Simulation summary

According to r2SCAN+rVV10, the reaction Ru(chd)(CO)2* + H2 → Ru(chd)(CO)(H2)* + CO on amorphous Ta₂O₅ with 4.7 OH per nm² on which Ru(chd)(CO)₃ has adsorbed as Ru(chd)(CO)₂* with release of CO (A = 1.27 nm² per cell) (remark: one patch of a glass that a learned potential made; the precursor's own reaction is doubtful; the slab has a lower form) has a Bader net atomic charge of the reacting Ru at the saddle point of 0.76 e and a Bader net atomic charge of the reacting C at the saddle point of 1.18 e.